Q: What does r2SCAN give for Y3Pd2 [#148]?
A: The atomic volume is 25 Å³ per atom.

Q: What does r²SCAN+U+rVV10 give for Mo3O3Cl11 [#8]?
A: The atomic volume is 25 Å³ per atom.

Q: What does r²SCAN+U give for KU2O6 [#225]?
A: The atomic volume is 17 Å³ per atom.

Task: estimate the r2SCAN result for SrCaMnSb2 [#33].
Answer: atomic volume 31 Å³ per atom

Task: estimate the r2SCAN result for Ba2MoO5 [#62].
Answer: atomic volume 15 Å³ per atom

Task: estimate the rev-vdW-DF2 result for ThBC [#63].
Answer: atomic volume 14 Å³ per atom

Q: What does PBE give for Ni3Re4O12 [Im-3]?
A: The atomic volume is 11 Å³ per atom.

Q: What does r²SCAN+rVV10 give for RbNbO2S [P4mm]?
A: The atomic volume is 20 Å³ per atom.

Task: estimate the r2SCAN result for ScPt2Be [#38].
Answer: atomic volume 15 Å³ per atom

Q: What does PBE give for Cs2TlVS4 [#121]?
A: The atomic volume is 34 Å³ per atom.

Task: estimate the r²SCANh result for CaHfO3 [R-3].
Answer: atomic volume 13 Å³ per atom

Task: estimate the r2SCAN result for Pd6SnSb [#225].
Answer: atomic volume 16 Å³ per atom